First-principles data

Q: What does r2SCAN give for a Ga atom (bonded to 4 O; 2.52 Å from the defect) at an O vacancy holding two H (charge 0; as two H on metals; the missing O was bonded to 3 Ga; nearest metals Ga at 1.7 Å, Ga at 1.9 Å, Ga at 2.3 Å, Ga at 3.3 Å and Ga at 3.4 Å) in amorphous Ga-Zn mixed oxide with a molar Ga-to-Zn ratio of 5:1 (remark: such values missed their lab check; a learned potential made the glass)?
A: The quadrupole coupling C_Q of ⁷¹Ga is -11.9 MHz and the field-gradient asymmetry η is 0.88.

Q: What does HSE06 ΔSCF on r²SCAN+rVV10 geometries give for an N atom (in a molecule with no bond to the surface; bonded to 3 H; accepting an H bond from O, donating an H bond to O) of intact adsorbed NH3 on α-cristobalite SiO2(101) with 2.4 OSiMe3 and 2.4 OH per nm² (coverage 0.61 per nm²) (remark: not checked against measurements; one of several forms of this termination)?
A: The core-level N 1s binding-energy shift (relative to N bonded to 3 H in gaseous NH3) is -1.05 eV.

Task: estimate the rev-vdW-DF2 result for a single Nb-for-Si substitution 5.4 Å under the terminating Sc plane of ScSi(010) (axes c < a < b) (remark: this method missed its lab check on pure metals).
Answer: substitution energy (Nb taken from solid Nb, Si returned to solid Si) 3.64 eV

Task: estimate the transition-state theory on r²SCAN+rVV10 result for the reaction SiH3(NiPr2) → SiH3* + NiPr2* (dissociative adsorption) on bare InAs(110) facet (cell cross-section 1.57 nm² parallel to the surface) (remark: this method missed its lab check on barriers; a lower path may exist).
Answer: log10 of the rate constant of crossing the barrier in s⁻¹ (from the adsorbed state, 100 °C) -6.4, log10 of the rate constant of crossing the barrier in s⁻¹ (from the adsorbed state, 200 °C) -2.4, log10 of the rate constant of crossing the barrier in s⁻¹ (from the adsorbed state, 300 °C) 0.1 and log10 of the rate constant of crossing the barrier in s⁻¹ (from the adsorbed state, 400 °C) 1.9

Task: estimate the PBEsol ΔSCF on r²SCAN+rVV10 geometries result for an N atom (in N2; bonded to N) of reacted N2O (split into N2 (on Pt) and O (on Pt)) on Pt(111) (clean surface) (coverage 0.94 × 10¹⁴ cm⁻²) (remark: not checked against measurements; other products may be lower).
Answer: core-level N 1s binding-energy shift (relative to N bonded to N and O in gaseous N2O, after adding the adsorbate-free surface's work function) -7.20 eV

Q: What does RPBE//rev-vdW-DF2 give for Ru(CH3C(CH)C(CH2)CH3) adsorbed on Ru/Si-terminated CsCl-type RuSi(110) precovered with 14.4 Si per nm² (0.97 nm² of surface per periodic cell) (remark: the same calculation in rev-vdW-DF2 missed its lab check on clean surfaces; the surface itself rearranges; an adsorbed state may be short-lived)?
A: The formation energy (against Ru(s), CH4(g) and H2(g)) is 6.12 eV.

Task: estimate the ωB97X-D3(BJ) result for the product complex formed when Nb(N(CH$_{3}$)$_{2}$)5 is protonolyzed by HCOOH in the gas phase to Nb(N(CH$_{3}$)$_{2}$)4(HCOO) and HN(CH$_{3}$)$_{2}$ (multiplicity = 1).
Answer: H-N distance (bond that the reaction forms) 1.03 Å and H-N Mayer bond order (bond that the reaction forms) 0.90

Task: estimate the DD-PBE0 on HSE06 geometries result for a pair made of a lanthanum-for-aluminum substitution and a magnesium-for-aluminum substitution in sapphire (Al$_{2}$O$_{3}$) (charge 0, spin 1/2, about C1 symmetry, nucleus: La with 10 O at 2.14 to 3.01 Å, part of the defect, 4.1 Å from the atom with the most spin).
Answer: net spin on the atom (in its Voronoi cell) 0.031 electrons

Q: What does rev-vdW-DF2 give for the surface reaction N$_{2}$H$_{4}$(ads) + Cl(ads) → NH$_{2}$NH(ads) + HCl(ads) on Rh(211) bearing 5.6 preadsorbed Cl per nm² (1.07 nm² of surface per periodic cell) (remark: this method missed its lab check on clean surfaces' barriers)?
A: The activation barrier from the separately adsorbed reactants is 1.55 eV, the reverse activation barrier from the separately adsorbed products is 0.81 eV and the energy of the transition state less that on the clean surface, both relative to the gas is 0.75 eV.

Q: What does LAK with a full core hole on r²SCAN geometries give for an O atom (neighbours Ga at 1.81 Å (which has 4 O), In at 2.07 Å (6 O), In at 2.14 Å (6 O)) in amorphous In-Ga-Zn oxide (In:Ga:Zn = 3:1:2) (defect-free, quenched sample 6, 1 eV broadening, energy scale calibrated to ZnO's measured peak) (remark: not checked against measurements; a learned potential made the glass)?
A: The peak cross-section of the O K-edge absorption (1st of 3 peaks) is 0.81 Mb, the peak cross-section of the O K-edge absorption (2nd of 3 peaks) is 0.97 Mb and the peak cross-section of the O K-edge absorption (3rd of 3 peaks) is 0.73 Mb.

Q: What does RPBE-D3(0) on r²SCAN+rVV10 geometries give for one N atom on free-standing monolayer h-BN, four-atom hole around one B (that B and its three neighbours removed) (remark: r2SCAN+rVV10 missed the one such barrier measured; bonds of the sheet break open; changing places with one of the sheet's atoms may be far easier; partly strain, at r2SCAN+rVV10's lattice constant)?
A: The energy relative to the free atom (at the transition state for passing through) is -5.97 eV, the energy relative to ½ N2 (at the transition state for passing through) is -0.94 eV and the energy relative to an adatom on the pristine sheet (at the transition state for passing through) is -5.55 eV.

Task: estimate the LAK on r²SCAN geometries result for an O atom (bonded to 2 In and 1 Zn; 3.30 Å from the defect) at interstitial H (charge +1; as a hydroxyl; nearest metals Zn at 2.4 Å, In at 2.6 Å, In at 2.7 Å, In at 2.7 Å and Zn at 3.0 Å) in amorphous In-Zn mixed oxide with a molar In-to-Zn ratio of 2:1 (remark: such values missed their lab check; a learned potential made the glass; includes a lasting rearrangement of the glass; the sign means little, as η is near 1).
Answer: quadrupole coupling C_Q of ¹⁷O 3.77 MHz

Q: What does binary-encounter-Bethe (BEB) theory on G0W0 levels//ωB97X-D3(BJ) give for gaseous GaF(OH) (name: fluoro(hydroxo)gallium) (remark: not checked against measurements)?
A: The total electron-impact ionization cross section at 70 eV is 6.08 Å², the total electron-impact ionization cross section at 100 eV is 6.31 Å², the total electron-impact ionization cross section at 200 eV is 5.65 Å², the total electron-impact ionization cross section at 500 eV is 3.78 Å² and the total electron-impact ionization cross section at 1000 eV is 2.46 Å².

Task: estimate the r2SCAN result for a free-standing 1.06 nm thick (110) film of OsAl [Pm-3m] (5 atomic layers, 300 K, current along [1-10]) (remark: not checked against measurements).
Answer: ballistic conductance per width (Fermi level shifted by -0.2 eV) 13.5 G₀/nm, ballistic conductance per width (Fermi level shifted by -0.1 eV) 13.8 G₀/nm, ballistic conductance per width (Fermi level shifted by +0.1 eV) 11.8 G₀/nm and ballistic conductance per width (Fermi level shifted by +0.2 eV) 11.3 G₀/nm

Task: estimate the ωB97M-V/SMD//B3LYP-D4 result for the reaction of the SiO$_{2}$ model cluster Si(OH)F$_{2}$-OSi(OH)$_{3}$ with OH⁻ and N(CH$_{3}$)$_{4}$⁺ in water that breaks the Si–O bond (3 additional explicit water molecules, 1 M preassociated etchant, associative pathway) (remark: this method missed its lab check).
Answer: Gibbs energy of the reactant complex relative to the separated reactants (25 °C) -59.6 kJ/mol, Gibbs energy of the first intermediate relative to the separated reactants (adduct, 25 °C) -16.8 kJ/mol, Gibbs energy of the second transition state relative to the separated reactants (2 H transfers, 25 °C) -15.7 kJ/mol, Gibbs energy of the second intermediate relative to the separated reactants (adduct, 25 °C) -88.5 kJ/mol, Gibbs energy of the third transition state relative to the separated reactants (Si-O breaks, 25 °C) -15.1 kJ/mol and Gibbs energy of the product complex relative to the separated reactants (25 °C) -40.4 kJ/mol

Task: estimate the HSE06 ΔSCF on r²SCAN+rVV10 geometries result for a Br atom (in Br3Zr; bonded to Zr) of the adsorbed product of the step O-H* + ZrBr4 → O-ZrBr3* + HBr on hydroxylated monoclinic ZrO2(-111), with 4.5 bridging OH per nm² (coverage 0.75 per nm²) (remark: its lab check passed, but had no case like this; the product may have lower forms).
Answer: core-level Br 3d5/2 binding energy (from the vacuum level of the adsorbate-free surface, calibrated to one measured line) 73.41 eV

Q: What does rev-vdW-DF2 give for solid Fe(C7H4F6P)2 (molecular crystal, space group C2/c, 2 formula units per primitive cell) (remark: this method missed its lab check on differences between like compounds; this functional's sublimation energies depend on the pseudopotentials)?
A: The static sublimation energy (no vibrations) is 115.8 kJ/mol, the sublimation enthalpy at 298 K is 111.0 kJ/mol, the energy to separate the crystal into unrelaxed molecules is 121.6 kJ/mol and the energy change of a free molecule on relaxing from its shape in the crystal is -5.8 kJ/mol.

Q: What does HSE06 on r²SCAN geometries give for silicon-doped GaP (F-43m) with a dopant concentration of 7.7×10²⁰ atoms/cm³ (3.12% of the gallium replaced) (without spin-orbit coupling, periodic arrangement of neutral dopant atoms, undoped bulk r2SCAN cell dimensions) (remark: this method missed its lab check)?
A: The computed change in the band gap (undoped host with as many electrons in jellium) is -0.030 eV.

Task: estimate the RPBE ΔSCF on r²SCAN+rVV10 geometries result for a surface Ru atom (bonded to H and 12 Ru; 2.1 Å below the adsorbate-free surface's top heavy atom; one of 3 alike) beside intact adsorbed SiH3(NEt2) on Ru(0001)-(1×1)-H with H in all fcc hollows (coverage 0.99 × 10¹⁴ cm⁻²) (remark: its lab check passed, but had no case like this).
Answer: core-level Ru 3d5/2 binding energy (from the Fermi level, calibrated to one measured line) 280.05 eV and core-level Ru 3d5/2 binding-energy shift (relative to the substrate's own line) 0.05 eV

Task: estimate the ωB97M-V/SMD//B3LYP-D4 result for the aqueous cleavage of the Si-C bond of SiF3-C≡CH (a cluster model of a low-k film, as made or after a plasma) by water (3 further explicit waters, in pure water, associative path) (remark: this method missed its lab check).
Answer: electronic energy of the reactant complex relative to the separated reactants -19.5 kJ/mol, electronic energy of the first intermediate relative to the separated reactants (adduct) -43.9 kJ/mol, electronic energy of the second transition state relative to the separated reactants (H transfer) -40.6 kJ/mol, electronic energy of the second intermediate relative to the separated reactants (adduct) -55.5 kJ/mol, electronic energy of the third transition state relative to the separated reactants (Si-C breaks and 2 H transfers) 43.4 kJ/mol and electronic energy of the product complex relative to the separated reactants -97.6 kJ/mol

Task: estimate the LAK on r²SCAN geometries result for Sc-substituted R3m InGaZnO$_{4}$ (Zn-site fraction 6.25%, dopant density 7.7×10²⁰ cm⁻³) (non-SOC calculation, crystal with distinct Ga and Zn layers, ordered array of charge-neutral dopants, undoped lattice constants from r2SCAN) (remark: not checked against measurements).
Answer: Fermi level above the conduction band edge (undoped host with as many electrons in rigid bands) 0.971 eV and density of states at the Fermi level (undoped host with as many electrons in rigid bands) 1.5e+21 per eV per cm³

Q: What does PBE0-D3(BJ)/SMD//B3LYP-D4 give for the Si-Si cleavage reaction between F⁻(aq) and the Si(SiH$_{3}$)(OH)$_{2}$-SiH$_{3}$ cluster model of silicon (6 additional explicit H₂O, etchant at 1 mol L⁻¹, associative reaction path) (remark: this method missed its lab check; the change with temperature is unreliable)?
A: The log10 of the Eyring rate per bond in s⁻¹ (80 °C, 1 mol/L of etchant) is 5.5.

Q: What does HISS give for an O vacancy holding one H in amorphous In-Ti oxide (In:Ti = 5:1) (remark: a learned potential made the glass; not checked against measurements; in r2SCAN it would probably ionise first at some sites)?
A: The standard deviation over sites of the lowest single-hop barrier (charge +1, from H on metal to a hydroxyl) is 0.53 eV and the standard deviation over sites of the lowest single-hop barrier (charge +1, H moves among the metals) is 0.77 eV.

Q: What does PBEsol ΔSCF on HSE06 geometries give for an O atom (bonded to 2 Si at 1.61 to 1.70 Å with an angle of 160°; 1.7 Å from the defect's centre; at the Si/SiO2 interface at the channel's lower face) at a Si dangling bond (backed by two Si and one O) (charge -1; 0.1 Å into the Si from the Si/SiO2 interface at the channel's lower face) in a stack of Hf0.5Zr0.5O2/SiO2 on Si(001) (remark: atoms' shifts narrowly missed their lab check; one small model of the interface)?
A: The core-level O 1s binding-energy shift (relative to the same atom without the defect) is -0.91 eV, the initial-state part of the O 1s shift (relative to the same atom without the defect) is -0.68 eV and the final-state (screening) part of the O 1s shift (relative to the same atom without the defect) is -0.23 eV.

Task: estimate the PW6B95-D3(BJ)//ωB97X-D3(BJ) result for the gas-phase ligand exchange Cu(dmap)2 + SiH2Cl2 → CuH(dmap) + SiHCl2OCH(CH2N(CH3)2)(CH3) (dmap: 1-dimethylamino-2-propoxide) (remark: not checked against measurements).
Answer: reaction enthalpy at 298 K 13.2 kJ/mol

Task: estimate the RPBE//rev-vdW-DF2 result for Ru(tmm)(CO)3 adsorbed on Al-terminated RuAl(100) precovered with 22.3 Ru per nm² (1.61 nm² cell, tmm: trimethylenemethane) (remark: the same calculation in rev-vdW-DF2 missed its lab check on clean surfaces; an adsorbed state may be short-lived; it may split as it lands; the search may have missed a lower arrangement of the layer; it binds differently on the clean surface).
Answer: change in adsorption energy from the clean surface (positive if weaker) -2.75 eV

Q: What does ωB97M-V//r²SCAN+rVV10 give for the reaction AsH2C(CH3)3(g) + CH3* → AsHC(CH3)3* + CH4(g) (exchange with a surface group; the molecule's H atom bonds to the surface group's C atom, and the rest of the molecule stays on the surface) at a surface Ga atom at the trench's edge on otherwise clean GaAs(001)-β2(2×4) (a neighbouring As bears H, 2.55 nm² cell) (remark: not checked against measurements)?
A: The adsorption energy before reaction (negative if bound) is -1.11 eV, the reaction energy (from the separated reactants to the separated products) is -0.32 eV, the reaction energy (from the separated reactants to the adsorbed products, before desorption) is -0.63 eV and the desorption energy of the gaseous product is 0.31 eV.

Q: What does r²SCAN ΔSCF on r²SCAN+rVV10 geometries give for an N atom (bonded to 2 C and Hf; accepting an H bond from N; one of 3 alike) of intact adsorbed Hf(NMe2)4 on AlN(10-10) with one NH$_{2}$ adsorbed at each top-layer Al site and one H at each top-layer N site (coverage 1.08 × 10¹⁴ cm⁻²) (remark: not checked against measurements)?
A: The core-level N 1s binding-energy shift (relative to N bonded to 2 C and Hf in gaseous Hf(NMe2)4) is -1.44 eV, the initial-state part of the N 1s shift (relative to N bonded to 2 C and Hf in gaseous Hf(NMe2)4) is -0.52 eV and the final-state (screening) part of the N 1s shift (relative to N bonded to 2 C and Hf in gaseous Hf(NMe2)4) is -0.92 eV.

Task: estimate the LAK on r²SCAN geometries result for a Ga atom (bonded to 5 O; 3.45 Å from the defect) at an O vacancy holding one H (charge +1; as H on metal; the missing O was bonded to 2 In, 1 Ga and 1 Zn; nearest metals Ga at 2.1 Å, In at 2.2 Å, Zn at 2.3 Å, In at 2.9 Å and Ga at 3.5 Å) in amorphous indium gallium zinc oxide with an atomic ratio of In:Ga:Zn = 2:3:1 (remark: such values missed their lab check; a learned potential made the glass).
Answer: quadrupole coupling C_Q of ⁷¹Ga -16.0 MHz

Q: What does rev-vdW-DF2 give for an ordered monolayer of the phosphonic acid C6H7O3P (R-PO(OH)2 → RPO3H* + ½ H2, R = phenyl) on bare Ir(111) (5.24 molecules per nm², 2 per cell) (remark: this kind of calculation missed its lab check; such changes were mostly too negative)?
A: The change in work function on coating is -3.18 eV.

Q: What does rev-vdW-DF2 give for the surface reaction TiF$_{4}$(ads) + SiCl$_{3}$(ads) → TiF$_{3}$(ads) + SiCl$_{3}$F(ads) on Si/Ti-terminated Ti$_{5}$Si$_{3}$(0001) (remark: this method missed its lab check; the program warned about an electronic state; the barrier may be too low, as DFT didn't follow the whole path; a much lower path may exist)?
A: The activation barrier from the separately adsorbed reactants is 1.56 eV.

Q: What does r²SCAN with a full core hole give for an O atom (neighbours Ga at 1.86 Å (which has 4 O), Ga at 1.92 Å (5 O), In at 2.13 Å (5 O)) in amorphous indium gallium zinc oxide with an atomic ratio of In:Ga:Zn = 1:3:2 (non-defective cell, melt-quench realization 7, spectrum broadened by 1 eV, photon energies calibrated using the experimental ZnO peak) (remark: such values missed their lab check; a learned potential made the glass)?
A: The onset of the O K-edge absorption (where the cross-section reaches 0.25 Mb) is 532.46 eV, the centroid of the O K-edge absorption (over 528 to 548 eV) is 538.48 eV, the peak energy of the O K-edge absorption (1st of 2 peaks) is 537.0 eV and the peak energy of the O K-edge absorption (2nd of 2 peaks) is 544.2 eV.